HSE06 hybrid DFT gives CuS3Sb [R-3, No. 148] an electronic contribution to the dielectric constant of 8.95, a n of 2.99, a birefringence Δn of 0.818, a reflectance R (hν < E_g) of 0.249 and a high-frequency polarizability α_∞ of 17.9 Å³ per formula unit.
r2SCAN and r2SCAN+rVV10 gives BiS6Sb3 [P2_1/m, No. 11] a static ε_r of 95.